## Sn2Ge2STe3 (R3m), aluminum incorporated on the tin sublattice (3-fold site), 1 out of 8
hybrid DFT (HSE06) results
remark: doubtful: it includes the strain energy of another functional's geometry
energy of substitution: -0.1 eV